1. 4H-carborundum, vacancy-Cl pair (VSi–ClC), 4H polytype, charge 0, spin 1/2, on the hexagonal site of C and the quasi-cubic site of Si, about C1 symmetry, nucleus: C with 3 Si at 1.79 to 1.80 Å, 3.37 Å from the atom with the most spin: PBEsol on HSE06 geometries A<sub>iso</sub>(¹³C) 32.9 MHz, anisotropic ¹³C HFC A<sub>aniso</sub> (A∥ = A<sub>iso</sub> + 2A_aniso) 19.2 MHz, net unpaired spin inside the atomic Voronoi polyhedron 0.216 electrons